Task: estimate the r2SCAN+rVV10 result for a surface Ti atom (bonded to 9 Ti, and to 2 O and 3 C of the adsorbate; level with the adsorbate-free surface's top heavy atom) beside reacted Mo(CO)6 (split into C4MoO4 (on Ti), C (on Ti), O (on Ti) and CO (on Ti)) on clean Ti(0001) surface (at a coverage of 0.84/nm²) (remark: other products may be lower).
Answer: shortest Ti–Ti bond length 2.79 angstrom, largest bonded Ti–Ti distance 3.04 angstrom, shortest Ti–O bond length to the adsorbate 2.12 angstrom, longest Ti–O(ads) bond length 2.13 angstrom, shortest Ti–C bond length to the adsorbate 2.13 angstrom and longest Ti–C(ads) bond length 2.19 angstrom